The (010) surface of Mn5Al (Cmmm) was studied in RPBE (remark: relaxed again to a volume 8% smaller than its try's), where its Ead of H using RPBE equals -0.44 eV, its NH adsorption energy using the revised PBE functional of Hammer, Hansen and Nørskov equals -0.81 eV and its E_ads(H) − E_ads(NH) (RPBE) equals 0.37 eV.
The (105) surface of Mo3W2 (I4/mmm) (slab: large) was studied in RPBE, where its Ead of H using RPBE equals -0.65 eV, its Ead of S using RPBE equals -2.74 eV and its RPBE adsorption energy difference E_ads(H) − E_ads(S) equals 2.09 eV.
The (11-20) surface of Ga4Co5Mn (R-3m) (slab: large) was studied in RPBE, where its Ead of H using RPBE equals -0.64 eV, its Ead of N using RPBE equals -0.48 eV and its RPBE adsorption energy difference E_ads(H) − E_ads(N) equals -0.16 eV.
Within RPBE, the (001) surface of RuSrB (P4/nmm) is found to have an Ead of H using RPBE of -0.498 eV, a CO adsorption energy using the revised PBE functional of Hammer, Hansen and Nørskov of -1.13 eV and an E_ads(H) − E_ads(CO) (RPBE) of 0.63 eV.
The (101) surface of HgSnBi2 (I-42d) was studied in RPBE (remark: relaxed again to a volume 11% larger than its try's), where its Ead of H using RPBE equals 0.08 eV.
Within RPBE, the (110) surface of half-Heusler SnAuTm (slab: large) is found to have an Ead of H using RPBE of -0.313 eV.
Within RPBE, the (201) surface of Fe3N (C2221) is found to have an Ead of H using RPBE of -0.54 eV, an Ead of S using RPBE of -1.99 eV and a RPBE adsorption energy difference E_ads(H) − E_ads(S) of 1.45 eV.
The (001) surface of Ga2Ni2Sr (I4/mmm) (slab: large) was studied in RPBE, where its Ead of H using RPBE equals 0.04 eV.
Within RPBE, the (001) surface of Be2Ir5Zr3 (P4/mbm) (slab: large) is found to have an Ead of H using RPBE of -0.749 eV.
La4GeAsTe2 (P2/m) was studied in RPBE, where its Ead of H using RPBE equals 0.01 eV, its OH adsorption energy using the revised PBE functional of Hammer, Hansen and Nørskov equals -1.15 eV and its E_ads(H) − E_ads(OH) (RPBE) equals 1.15 eV.
Within RPBE, the (112) surface of Ga2Mg6Ca (P4/mmm) is found to have an Ead of H using RPBE of -0.17 eV.
Within RPBE, the (101) surface of L10 ZnPt (P4/mmm) is found to have an Ead of H using RPBE of -0.28 eV, an Ead of S using RPBE of -0.90 eV and a RPBE adsorption energy difference E_ads(H) − E_ads(S) of 0.62 eV.
Er2MgSe4 (Fd-3m) was studied in RPBE (remark: +0.83 eV on another face), where its Ead of H using RPBE equals 1.20 eV.
Within RPBE, MoWZr (Imma) (remark: −0.94 eV and −0.91 eV on other faces) is found to have an Ead of H using RPBE of -0.65 eV.
Within RPBE, the (001) surface of PdNbTi2 (P4/mmm) is found to have an Ead of H using RPBE of -0.67 eV, an Ead of S using RPBE of -3.676 eV and a RPBE adsorption energy difference E_ads(H) − E_ads(S) of 3.01 eV.
Within RPBE, the (0001) surface of InP3 (R-3m) is found to have an Ead of H using RPBE of -0.04 eV, an Ead of S using RPBE of 0.22 eV and a RPBE adsorption energy difference E_ads(H) − E_ads(S) of -0.26 eV.
Within RPBE, the (100) surface of PdGa (P213) is found to have an Ead of H using RPBE of 0.32 eV.
Within RPBE, the (100) surface of PdBiS (P213) is found to have an Ead of H using RPBE of 0.17 eV, an OOH adsorption energy using the revised PBE functional of Hammer, Hansen and Nørskov of 3.964 eV and an E_ads(H) − E_ads(OOH) (RPBE) of -3.79 eV.
Within RPBE, Ta3W4 (I4/mmm) is found to have an Ead of H using RPBE of -0.79 eV and an E_ads(H) − E_ads(OH) (RPBE) of 0.59 eV.
Within RPBE, Al6Ta10B (P-31m) (remark: −1.09 eV on another face) is found to have an Ead of H using RPBE of -0.68 eV.
Within RPBE, the (10-10) surface of Bi2BeHf6 (P-62m) is found to have an Ead of H using RPBE of -1.13 eV.
Within RPBE, the (11-20) surface of CdHg4S5 (P3m1) (remark: relaxed again to a volume 9% larger than its try's) is found to have an Ead of H using RPBE of 0.26 eV.
The (100) surface of Cr2ZnO4 (Fd-3m) was studied in RPBE, where its Ead of H using RPBE equals -0.43 eV, its Ead of O using RPBE equals 0.49 eV and its RPBE adsorption energy difference E_ads(H) − E_ads(O) equals -0.92 eV.
The (131) surface of CoErGe2 (Cmcm) was studied in RPBE, where its Ead of H using RPBE equals -0.26 eV.
Within RPBE, the (100) surface of CuAu-ordered InGaSb2 (P-4m2) (remark: relaxed again to a volume 9% larger than its try's) is found to have an Ead of H using RPBE of 0.78 eV, an OH adsorption energy using the revised PBE functional of Hammer, Hansen and Nørskov of 0.48 eV and an E_ads(H) − E_ads(OH) (RPBE) of 0.29 eV.
The (001) surface of MgPd7As2 (I4/mmm) was studied in RPBE, where its Ead of H using RPBE equals -0.28 eV, its Ead of S using RPBE equals -0.683 eV and its RPBE adsorption energy difference E_ads(H) − E_ads(S) equals 0.40 eV.
The (10-10) surface of niggliite (SnPt) was studied in RPBE, where its Ead of H using RPBE equals -0.07 eV.
Within RPBE, Ta3C (R-3m) is found to have an Ead of H using RPBE of -1.19 eV, an Ead of N using RPBE of -3.47 eV and a RPBE adsorption energy difference E_ads(H) − E_ads(N) of 2.28 eV.
The (11-21) surface of C40 NbSi2 was studied in RPBE, where its Ead of H using RPBE equals -0.03 eV.
The (0001) surface of 1T-PdTe2 was studied in RPBE, where its Ead of H using RPBE equals 0.57 eV, its Ead of N using RPBE equals 2.51 eV and its RPBE adsorption energy difference E_ads(H) − E_ads(N) equals -1.941 eV.
Within RPBE, Sc5Bi4Te (I4/m) is found to have an Ead of H using RPBE of 0.48 eV.
The (20-1) surface of Ir5Mn (P2/m) (slab: large) was studied in RPBE, where its Ead of H using RPBE equals -0.503 eV.